Calculated properties

alpha-GaN, Mn-As pair (Mn$_{Ga}$–As$_{N}$), charge 0, spin 2, about C3v symmetry, nucleus: Ga with 4 N at 1.92 to 1.99 Å, 2.8 Å from the atom with the most spin, mean of 3 alike by r2SCAN on HSE06 geometries (remark: the isotropic part lacks core polarization; in a test radical the isotropic part was over 25% off the all-electron value) -> A$_{iso}$(⁶⁹Ga) 5.83 MHz, ⁶⁹Ga anisotropic hyperfine parameter b (A∥ = a + 2b) 0.59 MHz